* the reaction Cu(hfac)2(g) + Si2H6(g) → Cu(s) + 2 SiH3OC(CF3)(CHC(CF3)(O))(g), hfac: hexafluoroacetylacetonate: optB88-vdW//rev-vdW-DF2 (remark: this method missed its lab check, putting depositions too far uphill) reaction energy without zero-point or thermal corrections -1.63 eV, reaction free energy at 200 °C with each gas at 1 bar -1.74 eV, reaction free energy at 300 °C with each gas at 1 bar -1.78 eV, reaction free energy at 400 °C with each gas at 1 bar -1.82 eV
* the reaction CoCp2(g) + 2/3 Si3H8(g) → CoSi2(s) + 5 C2H2(g) + 8/3 H2(g): rev-vdW-DF2 (remark: this method missed its lab check, putting depositions too far uphill) reaction energy without zero-point or thermal corrections 8.25 eV, reaction free energy at 200 °C with each gas at 1 bar 3.68 eV, reaction free energy at 300 °C with each gas at 1 bar 2.83 eV, reaction free energy at 400 °C with each gas at 1 bar 1.98 eV
* reaction Ir(C2H4)2(acac)(g) + 21/4 O2(g) → Ir(s) + 2 C2H4(g) + 4 CO2(g) + CO(g) + 7/2 H2O(g), acac: acetylacetonate: r2SCAN+rVV10//rev-vdW-DF2 (remark: this method missed its lab check, putting depositions too far uphill) reaction energy without zero-point or thermal corrections -20.11 eV, reaction free energy at 200 °C with each gas at 1 bar -23.16 eV, reaction free energy at 300 °C with each gas at 1 bar -23.78 eV, reaction free energy at 400 °C with each gas at 1 bar -24.39 eV
* reaction Ti(N(CH3)2)2Cl2(g) + 3/2 [AlI3]2(g) + 9/2 H2(g) → TiAl(s) + 2 AlCl(g) + HN(CH3)2(g) + CH3NCH2(g) + 9 HI(g): r2SCAN+rVV10//rev-vdW-DF2 (remark: this method missed its lab check, putting depositions too far uphill) reaction energy without zero-point or thermal corrections 16.13 eV, reaction free energy at 200 °C with each gas at 1 bar 11.34 eV, reaction free energy at 300 °C with each gas at 1 bar 10.44 eV, reaction free energy at 400 °C with each gas at 1 bar 9.56 eV
* the reaction Ni(CH2CHCH2)Cp(g) + 3/2 (CH3)3CNH2(g) → Ni(s) + 25/6 CH3CHCH2(g) + 3/2 HCN(g): rev-vdW-DF2 (remark: this method missed its lab check, putting depositions too far uphill) reaction energy without zero-point or thermal corrections 2.91 eV, reaction free energy at 200 °C with each gas at 1 bar -0.18 eV, reaction free energy at 300 °C with each gas at 1 bar -0.76 eV, reaction free energy at 400 °C with each gas at 1 bar -1.33 eV
* the reaction MoCl5(g) + 5/6 Al(CH3)3(g) → Mo(s) + 5/6 AlCl3(g) + 5/2 CH3Cl(g): rev-vdW-DF2 (remark: this method missed its lab check, putting depositions too far uphill) reaction energy without zero-point or thermal corrections -1.39 eV, reaction free energy at 200 °C with each gas at 1 bar -2.06 eV, reaction free energy at 300 °C with each gas at 1 bar -2.20 eV, reaction free energy at 400 °C with each gas at 1 bar -2.34 eV
* reaction RhCp(CO)2(g) + 29/2 O3(g) → Rh(s) + 7 CO2(g) + 29/2 O2(g) + 5/2 H2O(g): optB88-vdW//rev-vdW-DF2 (remark: this method missed its lab check, putting depositions too far uphill) reaction energy without zero-point or thermal corrections -51.23 eV, reaction free energy at 200 °C with each gas at 1 bar -56.53 eV, reaction free energy at 300 °C with each gas at 1 bar -57.71 eV, reaction free energy at 400 °C with each gas at 1 bar -58.85 eV
* reaction Zr(CH3O)(MeCp)2(CH3)(g) + 2 [Al(N(CH3)2)3]2(g) → ZrAl3(s) + Al(MeCp)(g) + 7/6 cyclo[C(CH2)CHCHCHCH](g) + 12 CH3NCH2(g) + CO(g) + 9 H2(g): rev-vdW-DF2 (remark: this method missed its lab check, putting depositions too far uphill) reaction energy without zero-point or thermal corrections 27.14 eV, reaction free energy at 200 °C with each gas at 1 bar 8.77 eV, reaction free energy at 300 °C with each gas at 1 bar 5.57 eV, reaction free energy at 400 °C with each gas at 1 bar 2.36 eV
* reaction PtF6(g) + 3 chd(g) → Pt(s) + 3 C6H6(g) + 6 HF(g), chd: 1,3-cyclohexadiene: RPBE//rev-vdW-DF2 (remark: this method missed its lab check, putting depositions too far uphill) reaction energy without zero-point or thermal corrections -9.36 eV, reaction free energy at 200 °C with each gas at 1 bar -12.70 eV, reaction free energy at 300 °C with each gas at 1 bar -13.35 eV, reaction free energy at 400 °C with each gas at 1 bar -14.00 eV
* reaction HfI4(g) + 2 SiH4(g) → HfSi2(s) + 2 H2(g) + 4 HI(g): optB88-vdW//rev-vdW-DF2 (remark: this method missed its lab check, putting depositions too far uphill) reaction energy without zero-point or thermal corrections 3.42 eV, reaction free energy at 200 °C with each gas at 1 bar 1.60 eV, reaction free energy at 300 °C with each gas at 1 bar 1.27 eV, reaction free energy at 400 °C with each gas at 1 bar 0.93 eV
* reaction WH2Cp2(g) + 20 O3(g) → W(s) + 10 CO2(g) + 6 H2(g) + 20 O2(g): RPBE//rev-vdW-DF2 (remark: this method missed its lab check, putting depositions too far uphill) reaction energy without zero-point or thermal corrections -70.13 eV, reaction free energy at 200 °C with each gas at 1 bar -80.43 eV, reaction free energy at 300 °C with each gas at 1 bar -82.47 eV, reaction free energy at 400 °C with each gas at 1 bar -84.48 eV
* reaction Co(iPr-amd)2(g) + 2 BH3(g) → Co(s) + 2 BH2N(C(CH3)(NCH(CH3)2))(CH(CH3)2)(g) + H2(g), iPr-amd: N,N'-diisopropylacetamidinate: optB88-vdW//rev-vdW-DF2 (remark: this method missed its lab check, putting depositions too far uphill) reaction energy without zero-point or thermal corrections -4.51 eV, reaction free energy at 200 °C with each gas at 1 bar -4.47 eV, reaction free energy at 300 °C with each gas at 1 bar -4.47 eV, reaction free energy at 400 °C with each gas at 1 bar -4.47 eV
* reaction 13/5 Ti5Si3(s) + SiH2Cl2(g) → 11/5 Ti5Si4(s) + TiCl2(s) + TiH2(s): r2SCAN+rVV10//rev-vdW-DF2 (remark: not checked against measurements) reaction energy without zero-point or thermal corrections -3.45 eV, reaction free energy at 200 °C with each gas at 1 bar -2.25 eV, reaction free energy at 300 °C with each gas at 1 bar -2.01 eV, reaction free energy at 400 °C with each gas at 1 bar -1.78 eV
* reaction Ti(CH3)2Cp2(g) + 18 SiH2Cl2(g) → TiSi2(s) + 16 SiCl2(g) + 12 CH4(g) + 4 HCl(g): optB88-vdW//rev-vdW-DF2 (remark: this method missed its lab check, putting depositions too far uphill) reaction energy without zero-point or thermal corrections 12.62 eV, reaction free energy at 200 °C with each gas at 1 bar 4.24 eV, reaction free energy at 300 °C with each gas at 1 bar 2.30 eV, reaction free energy at 400 °C with each gas at 1 bar 0.40 eV
* the reaction 5 Ti(CH3)2Cp2(g) + 6 SiH3Cl(g) → Ti5Si3(s) + 10 CpH(g) + 3 SiH2Cl2(g) + 5 C2H4(g) + 6 H2(g): optB88-vdW//rev-vdW-DF2 (remark: this method missed its lab check, putting depositions too far uphill) reaction energy without zero-point or thermal corrections 8.43 eV, reaction free energy at 200 °C with each gas at 1 bar -1.10 eV, reaction free energy at 300 °C with each gas at 1 bar -2.93 eV, reaction free energy at 400 °C with each gas at 1 bar -4.72 eV
* the reaction Cu(hfac)(cod)(g) + 3 Al(CH3)3(g) → CuAl2(s) + Al(hfac)(CH3)2(g) + cod(g) + 7/3 CH3CCH(g) + 35/6 H2(g), cod: 1,5-cyclooctadiene, hfac: hexafluoroacetylacetonate: r2SCAN+rVV10//rev-vdW-DF2 (remark: this method missed its lab check, putting depositions too far uphill) reaction energy without zero-point or thermal corrections 4.82 eV, reaction free energy at 200 °C with each gas at 1 bar 0.72 eV, reaction free energy at 300 °C with each gas at 1 bar 0.06 eV, reaction free energy at 400 °C with each gas at 1 bar -0.60 eV
* reaction Ni(CH2CHCH2)Cp(g) + 2 SiH3CH3(g) → NiSi2(s) + CpH(g) + 3/2 C2H2(g) + 7/2 H2(g) + 2 CH3(g): r2SCAN+rVV10//rev-vdW-DF2 (remark: this method missed its lab check, putting depositions too far uphill) reaction energy without zero-point or thermal corrections 5.96 eV, reaction free energy at 200 °C with each gas at 1 bar 2.28 eV, reaction free energy at 300 °C with each gas at 1 bar 1.63 eV, reaction free energy at 400 °C with each gas at 1 bar 0.97 eV
* the reaction 1/2 Ni(s) + HI(g) → 1/2 NiI2(s) + 1/2 H2(g): RPBE//rev-vdW-DF2 (remark: not checked against measurements) reaction energy without zero-point or thermal corrections -0.14 eV, reaction free energy at 200 °C with each gas at 1 bar 0.31 eV, reaction free energy at 300 °C with each gas at 1 bar 0.40 eV, reaction free energy at 400 °C with each gas at 1 bar 0.48 eV
* the reaction 21/2 ZrSi2(s) + ZrCp2Cl2(g) → 11 ZrSi(s) + 10 SiC(s) + 1/2 ZrCl4(g) + 5 H2(g): r2SCAN+rVV10//rev-vdW-DF2 (remark: this method missed its lab check, putting depositions too far uphill) reaction energy without zero-point or thermal corrections -5.85 eV, reaction free energy at 200 °C with each gas at 1 bar -8.72 eV, reaction free energy at 300 °C with each gas at 1 bar -9.09 eV, reaction free energy at 400 °C with each gas at 1 bar -9.45 eV
* reaction Ru(cod)(CO)3(g) + 9/16 chd(g) → Ru(s) + 0.9062 cod(g) + 15/16 C6H6(g) + 3/2 CO2(g), chd: 1,3-cyclohexadiene, cod: 1,5-cyclooctadiene: RPBE//rev-vdW-DF2 (remark: this method missed its lab check, putting depositions too far uphill) reaction energy without zero-point or thermal corrections -1.52 eV, reaction free energy at 200 °C with each gas at 1 bar -2.61 eV, reaction free energy at 300 °C with each gas at 1 bar -2.83 eV, reaction free energy at 400 °C with each gas at 1 bar -3.04 eV
* the reaction 2 Ni(Me-amd)2(g) + SiH3CH3(g) → Ni2Si(s) + 4 CH3NC(CH3)NCH2(g) + 7/2 H2(g) + CH3(g), Me-amd: N,N'-dimethylacetamidinate: rev-vdW-DF2 (remark: this method missed its lab check, putting depositions too far uphill) reaction energy without zero-point or thermal corrections 4.07 eV, reaction free energy at 200 °C with each gas at 1 bar -0.38 eV, reaction free energy at 300 °C with each gas at 1 bar -1.14 eV, reaction free energy at 400 °C with each gas at 1 bar -1.91 eV
* reaction 7.17 W(s) + W(CO)6(g) → 0.1277 W17O47(s) + 6 WC(s): optB88-vdW//rev-vdW-DF2 (remark: this method missed its lab check, putting depositions too far uphill) reaction energy without zero-point or thermal corrections -12.39 eV, reaction free energy at 200 °C with each gas at 1 bar -10.59 eV, reaction free energy at 300 °C with each gas at 1 bar -10.18 eV, reaction free energy at 400 °C with each gas at 1 bar -9.76 eV
* reaction TaH3Cp2(g) + 2 SiCl4(g) + 25/6 H2(g) → TaSi2(s) + 10/3 CH3CCH(g) + 8 HCl(g): r2SCAN+rVV10//rev-vdW-DF2 (remark: this method missed its lab check, putting depositions too far uphill) reaction energy without zero-point or thermal corrections 10.40 eV, reaction free energy at 200 °C with each gas at 1 bar 6.69 eV, reaction free energy at 300 °C with each gas at 1 bar 5.91 eV, reaction free energy at 400 °C with each gas at 1 bar 5.14 eV
* the reaction 68/5 Ti5Si3(s) + Ti(C6H6)2(g) → 51/5 Ti5Si4(s) + 6 TiH2(s) + 12 TiC(s): r2SCAN+rVV10//rev-vdW-DF2 (remark: this method missed its lab check, putting depositions too far uphill) reaction energy without zero-point or thermal corrections -22.69 eV, reaction free energy at 200 °C with each gas at 1 bar -21.65 eV, reaction free energy at 300 °C with each gas at 1 bar -21.21 eV, reaction free energy at 400 °C with each gas at 1 bar -20.75 eV